Simulation summary

According to DFT-LDA, ordered Zr₀.₅Ti₀.₅S₃ (Pm, monoclinic) has a volume of 18 Å³ per atom.
At the r²SCAN level, infinite-layer CuO₂Sr (P4/mmm, tetragonal) ([110] axis strained uniaxially by +2.4%) shows a density of states within about 0.2 eV of the Fermi level of 0.179 states/eV per atom, a mean Fermi velocity of 6.772 10⁵ m/s, a Drude plasma energy (mean over directions) of 4.083 eV, a resistivity times mean free path, ρλ (mean over directions) of 20.59 10⁻¹⁶ Ω m², an energy relative to the unstrained cell of 6.154 meV/atom and a uniaxial stress, positive in tension of 6.247 GPa.
According to GGA-PBEsol, AgAs₂CoPd₂ (P4̄m2, tetragonal) has a lowest optical phonon at the zone centre (negative if imaginary) of 32.73 cm⁻¹.
According to r²SCAN+D3(BJ)-ATM, LaNbO₄ (Cmc2₁, orthorhombic) (remark: doubtful: it includes the strain energy of another functional's geometry) has a formation energy of -3.4 eV per atom.